Calculated properties

Compound; System; Theory; Remark; Result
rhombohedral NiTiO3(0001) covered by zinc-blende ZnTe(111)B; -; r2SCAN+rVV10 with HSE06 band edges; -; "band offset VBM(ZnTe) − VBM(NiTiO3) 1.89 eV; band offset CBM(ZnTe) − CBM(NiTiO3) -0.24 eV"
amorphous SiO2/largely crystalline HfO2 with a layer of Li oxide; -; r2SCAN with HSE06's opening; a learned potential made the glass; computed slab band-gap energy 4.981 eV
rhombohedral AgScO2(0001) covered by 2H-AgAlO2(10-10); -; r2SCAN+rVV10 with HSE06 band edges; -; "band offset VBM(AgAlO2) − VBM(AgScO2) -1.12 eV; band offset CBM(AgAlO2) − CBM(AgScO2) -1.77 eV"
cubic SrTiO3(110) (distorted by relaxation)/WS2 monolayer; -; r2SCAN+rVV10; "it rests on a soft mode; an idealized interface; this method failed its lab check"; "inverse interfacial capacitance density including ionic relaxation 8.0 m²/F; relaxed-ion EOT penalty 2.7 Å"
cubic Ge(110) covered by tetragonal ZnSiAs2(110); -; r2SCAN+rVV10 with dielectric-dependent hybrid r2SCAN band edges; not checked against measurements; "band offset VBM(ZnSiAs2) − VBM(Ge) -0.80 eV; band offset CBM(ZnSiAs2) − CBM(Ge) 0.36 eV"
MoSSe monolayer (Se side down) in contact with Zr(0001); -; r2SCAN+rVV10 with HSE06 band edges; this method failed a lab check: a barrier's change between two contacts, against spectra; "electron injection barrier 0.679 eV; hole injection barrier 1.269 eV"
La in place of Si at the interface of SiO2 on Si(001), graded model; 1.69×10¹⁴ per cm²; hybrid DFT (HSE06); "a nearly equal site gives another shift; includes band bending; a lone dopant may differ; an idealized interface; this method failed its lab check"; dopant-induced potential step at the SiO2/Si interface (positive when SiO2 bands rise relative to Si) -1.22 eV
GaN(000-1) covered by PtZn; -; r2SCAN with HSE06 band edges; this method failed its lab check; "electron injection barrier 1.65 eV; hole injection barrier 1.50 eV"
Bi-doped type-A CoSi2/Si(111) interface (Bi on Si site); 1.95 x 10^14 cm^-2; DFT (r2SCAN); "an idealized interface; this method failed its lab check"; n-SBH shift relative to the undoped interface -0.14 eV
InAlAs (In content 62.5%)/In0.75Ga0.25As0.8125P0.1875 heterojunction (substrate: InP(001)); -; HSE06+SOC; -; "band offset CBM(In0.75Ga0.25As0.8125P0.1875) − CBM(In0.625Al0.375As) -0.384 eV; band offset VBM(In0.625Al0.375As) − VBM(In0.75Ga0.25As0.8125P0.1875) -0.135 eV; computed band gap Eg of In0.625Al0.375As 1.149 eV; computed band gap Eg of In0.75Ga0.25As0.8125P0.1875 0.630 eV"
hexagonal CdSe(10-10)/tetragonal AgYTe2(101); -; r2SCAN+rVV10; -; "W_sep 0.76 J m⁻²; minimum distance across the interface d_min 2.79 Å; interface dipole -0.17 eV"
chalcopyrite AgAlTe2(110) covered by tetragonal CdZnTe2(112) [zincblende (110)], coincidence cell 2; -; r2SCAN+rVV10 with HSE06 band edges; not checked against measurements; "band offset VBM(CdZnTe2) − VBM(AgAlTe2) 0.06 eV; band offset CBM(CdZnTe2) − CBM(AgAlTe2) -0.37 eV"
rhombohedral LiCoO2(0001)/tetragonal RbAgO(101); -; r2SCAN+rVV10; -; "W_sep 0.90 J m⁻²; minimum distance across the interface d_min 1.92 Å; interface dipole 1.02 eV"
substitutional La on the Co site at the CoSi2(001)/Si0.5Ge0.5(001) interface; 0.81 x 10^14 cm^-2; DFT (r2SCAN); "another sort of site lies lower; the contact is strongly strained; an idealized interface; this method failed its lab check"; dopant energy at the interface relative to that in bulk CoSi2 -1.34 eV
amorphous Si0.9Al0.1O1.95 on InAs; -; dielectric-dependent PBE0; "a learned potential made the glass; this method failed its lab check"; computed insulator band gap 9.318 eV
Be on ZnTe(110); -; r2SCAN with HSE06 band edges; "this method failed a lab check: a barrier's change between two contacts on one III–V crystal; this method failed a lab check: a barrier's change between two nitrides or other such compounds on Si or Ge"; "electron injection barrier 0.74 eV; hole injection barrier 1.22 eV"